Task: estimate the r²SCAN + SOC result for TaCu2RbTe4 [Ama2] (remark: The undoped crystal's own electrons and holes change the coefficient by 10 μV/K or more up to 10¹⁸ per cm³ at 900 K, and the second set's often at heavier doping and lower temperature too. Those values hang on the gap, and on giving electrons and holes the same relaxation time. r2SCAN usually makes a gap too narrow. HSE06 gives these bands a gap of 1.70 eV).
Answer: intrinsic carrier density at 600 K 9.6e+14 per cm³